We ran r2SCAN+rVV10 on Sr₂RuC₁₈H₁₈Br₆ (space group P-1) and found that its E_f is -0.4 eV per atom.